Calculated properties

| compound | space group | case | functional | remark | result | measured |
|---|---|---|---|---|---|---|
| 2H-SnS₂ | - | 2D form, 3-layer | HSE06 | - | computed direct gap Eg,dir 2.595 eV | bulk SnS2 (CdI2 type (C6), P-3m1): smallest direct gap 2.88 eV (direct transition, optical absorption) |
| HfZr₂Se₆ | R-3, No. 148 | 2D form, 3-layer | r²SCAN+D3(BJ) | - | ⟨dNN⟩ 2.673 Å; thickness d from the bottommost to the topmost atom 15.47 Å; average layer-to-layer distance 6.173 Å | - |
| TiVMo₂O₈ | P-1, No. 2 | - | PBEsol | - | D_calc 5.537 g/cm³; ⟨dNN⟩ 1.951 Å; unit cell dimension a 4.725 Å; lattice parameter b 5.499 Å; c-axis length 5.513 Å; mean interatomic distance between vanadium and its 6 nearest neighbouring atoms 1.948 Å | - |
| TaSnS2 | P63/mmc | neutral Ta interstitial, 32-atom cell | PBEsol | - | largest displacement magnitude among host-lattice atoms 1.737 Å | - |
| HgTiN₂ | P3m1, No. 156 | (11-20) face, 6.9 Å thick film | PBE | - | ionization energy 4.56 eV | - |
| TaWSe4 | Pmmn | sheet, 2 layers | PBE+D3(BJ) | - | density of states within about 0.2 eV of the Fermi energy 0.537 states/eV per atom | - |
| HfZr₂TiSi₄ | Pm, No. 6 | - | MACE-MPA-0 (machine-learned potential) | - | Hill shear modulus 101.4 GPa; E_Hill 249.0 GPa; Hill-averaged Poisson ratio 0.228 | - |
| HfMoN₂ | Pnnm, No. 58 | (100) face, 5.0 Å thick film | LDA | - | work function 4.11 eV | - |
| ordered Ga₀.₅Al₀.₅As | Cm, No. 8 | Si incorporated on the Ga sublattice (site 2 of 2), 1-in-9 replacement | PET-MAD-S 1.6 (machine-learned potential) | - | substitution energy 0.81 eV | - |
| IrNiGaBi | Pmn2₁, No. 31 | - | PET-OMat-S (machine-learned potential) | - | ΔHf -0.07 eV per atom | - |
| TaMoO4 | P-6m2 | Ga substituting for Mo, 1 in 4 | PBEsol | doubtful | density of states within about 0.4 eV of the Fermi energy 0.472 states/eV per atom | - |
| WNbS₂Se₂ | P-6m2, No. 187 | neutral interstitial W, 24 atoms/cell | GFN1-xTB (tight binding) | - | density of states within about 0.4 eV of the Fermi energy 0.501 states/eV per atom | - |
| TaNbMo₂P₄ | Amm2, No. 38 | Pb incorporated on the Mo sublattice (site 1 of 2), 1-in-6 replacement | MACE-MPA-0 (machine-learned potential) | - | substitution energy 3.96 eV | - |
| CrPAs | C2/m, No. 12 | (100) face, 14.6 Å thick film | PBE | doubtful | density of states within about 0.2 eV of the Fermi energy 0.475 states/eV per atom | - |
| SnPb₃SSe₂Te | Pmmm, No. 47 | neutral Se vacancy defect, 32-site supercell, all Δμ = 0 relative to the elemental phases | PBEsol | - | formation energy E_f 2.14 eV | - |
| TiMoS₂Te₂ | P3m1, No. 156 | Sb incorporated on the S sublattice (next to 3 Mo), 1-in-8 replacement | rev-vdW-DF2 | - | substitution energy 1.85 eV | - |